InSiPS₂ in P3m1 by r²SCAN+rVV10 → net magnetic moment μ 0.0 μB per atom